Calculated properties

When K3Pu3VS8 in R-3m is calculated with DFT-HSE06, the calculated E_g is 0.0 eV.